C7H8AgN5O3 (P-1) by r²SCAN+rVV10 => ΔE$_f$ -0.11 eV atom⁻¹
C$_4$H$_3$BrClN$_3$ (P2$_1$/c) by r²SCAN+rVV10 => ΔE$_f$ -0.07 eV atom⁻¹
Y6MnAl2 (P-62m) by r2SCAN => ΔE$_f$ -0.20 eV atom⁻¹
Ba2ZnAs2 (P21/c) by r²SCAN+rVV10 => ΔE$_f$ -1.07 eV atom⁻¹
Ba12 Mg1 Zn5 (Immm) by r2SCAN => ΔE$_f$ -0.10 eV atom⁻¹
Hf4 Ir5 Y1 (P4/mmm) by r2SCAN => ΔE$_f$ -0.96 eV atom⁻¹
Ge2 Ho2 Os1 (C2/m) by r2SCAN => ΔE$_f$ -0.79 eV atom⁻¹
Bi2 In1 O6 Tl1 (R3) by r2SCAN => ΔE$_f$ -1.27 eV atom⁻¹